Calculated properties

the gas-phase reaction AsCl → As + Cl was studied in a collision-limit estimate on CCSD(T)//PBE0-D3(BJ) (remark: not checked against measurements), where its log10 of the upper limit to the high-pressure-limit rate constant (s⁻¹) at 200 °C equals -17.0, its log10 of the upper limit to the high-pressure-limit rate constant (s⁻¹) at 300 °C equals -11.5 and its log10 of the upper limit to the high-pressure-limit rate constant (s⁻¹) at 400 °C equals -7.6.
the gas-phase reaction CrI → Cr + I was studied in a collision-limit estimate on CCSD(T)//PBE0-D3(BJ) (remark: not checked against measurements), where its log10 of the upper limit to the high-pressure-limit rate constant (s⁻¹) at 200 °C equals -14.3, its log10 of the upper limit to the high-pressure-limit rate constant (s⁻¹) at 300 °C equals -9.4 and its log10 of the upper limit to the high-pressure-limit rate constant (s⁻¹) at 400 °C equals -5.9.
Within a collision-limit estimate on ωB97M-V//PBE0-D3(BJ), the gas-phase reaction BH2(SiH3) → BH(SiH3) + H (remark: not checked against measurements) is found to have a log10 of the upper limit to the high-pressure-limit rate constant (s⁻¹) at 200 °C of -30.4, a log10 of the upper limit to the high-pressure-limit rate constant (s⁻¹) at 300 °C of -22.1 and a log10 of the upper limit to the high-pressure-limit rate constant (s⁻¹) at 400 °C of -16.3.
the gas-phase reaction CrO2(NEt2)2 → CrO2(NEt2) + NEt2 was studied in a collision-limit estimate on CCSD(T)//PBE0-D3(BJ) (remark: not checked against measurements), where its log10 of the upper limit to the high-pressure-limit rate constant (s⁻¹) at 200 °C equals -7.1, its log10 of the upper limit to the high-pressure-limit rate constant (s⁻¹) at 300 °C equals -2.2 and its log10 of the upper limit to the high-pressure-limit rate constant (s⁻¹) at 400 °C equals 1.2.
Within a collision-limit estimate on ωB97M(2)//PBE0-D3(BJ), the gas-phase reaction YCl2(NEt2) → YCl2 + NEt2 (remark: not checked against measurements) is found to have a log10 of the upper limit to the high-pressure-limit rate constant (s⁻¹) at 200 °C of -21.5, a log10 of the upper limit to the high-pressure-limit rate constant (s⁻¹) at 300 °C of -14.4 and a log10 of the upper limit to the high-pressure-limit rate constant (s⁻¹) at 400 °C of -9.4.
Within a collision-limit estimate on CCSD(T)//PBE0-D3(BJ), the gas-phase reaction Cu(hfac)(PMe3) → Cu(hfac) + PMe3 (hfac: hexafluoroacetylacetonato) (remark: not checked against measurements) is found to have a log10 of the upper limit to the high-pressure-limit rate constant (s⁻¹) at 200 °C of -3.7, a log10 of the upper limit to the high-pressure-limit rate constant (s⁻¹) at 300 °C of 0.1 and a log10 of the upper limit to the high-pressure-limit rate constant (s⁻¹) at 400 °C of 2.8.
the gas-phase reaction ZnF → Zn + F was studied in a collision-limit estimate on PBE0-D3(BJ) (remark: not checked against measurements), where its log10 of the upper limit to the high-pressure-limit rate constant (s⁻¹) at 200 °C equals -17.0, its log10 of the upper limit to the high-pressure-limit rate constant (s⁻¹) at 300 °C equals -11.5 and its log10 of the upper limit to the high-pressure-limit rate constant (s⁻¹) at 400 °C equals -7.6.
Within a collision-limit estimate on PBE0-D3(BJ), the gas-phase reaction SnF3Cl → SnF3 + Cl (remark: not checked against measurements) is found to have a log10 of the upper limit to the high-pressure-limit rate constant (s⁻¹) at 200 °C of -21.0, a log10 of the upper limit to the high-pressure-limit rate constant (s⁻¹) at 300 °C of -14.4 and a log10 of the upper limit to the high-pressure-limit rate constant (s⁻¹) at 400 °C of -9.8.
the gas-phase reaction Rh(C5Me5)(CO)2 → Rh(CO)2 + C5Me5 was studied in a collision-limit estimate on ωB97M(2)//PBE0-D3(BJ) (remark: not checked against measurements; far from the other functionals), where its log10 of the upper limit to the high-pressure-limit rate constant (s⁻¹) at 200 °C equals -23.6, its log10 of the upper limit to the high-pressure-limit rate constant (s⁻¹) at 300 °C equals -15.8 and its log10 of the upper limit to the high-pressure-limit rate constant (s⁻¹) at 400 °C equals -10.3.
the gas-phase reaction SnH3 → SnH2 + H was studied in a collision-limit estimate on ωB97M-V//PBE0-D3(BJ) (remark: not checked against measurements), where its log10 of the upper limit to the high-pressure-limit rate constant (s⁻¹) at 200 °C equals -6.6, its log10 of the upper limit to the high-pressure-limit rate constant (s⁻¹) at 300 °C equals -2.6 and its log10 of the upper limit to the high-pressure-limit rate constant (s⁻¹) at 400 °C equals 0.2.
Within a collision-limit estimate on PBE0-D3(BJ), the gas-phase reaction Ti(NMe2)3(dmp) → Ti(NMe2)3 + dmp (dmp: 3-dimethylaminopropyl) (remark: not checked against measurements) is found to have a log10 of the upper limit to the high-pressure-limit rate constant (s⁻¹) at 200 °C of -6.6, a log10 of the upper limit to the high-pressure-limit rate constant (s⁻¹) at 300 °C of -1.7 and a log10 of the upper limit to the high-pressure-limit rate constant (s⁻¹) at 400 °C of 1.8.
the gas-phase reaction Sn(iPr)Cl3 → SnCl3 + iPr was studied in a collision-limit estimate on r2SCAN-D4//PBE0-D3(BJ) (remark: not checked against measurements), where its log10 of the upper limit to the high-pressure-limit rate constant (s⁻¹) at 200 °C equals -5.4, its log10 of the upper limit to the high-pressure-limit rate constant (s⁻¹) at 300 °C equals -1.0 and its log10 of the upper limit to the high-pressure-limit rate constant (s⁻¹) at 400 °C equals 2.1.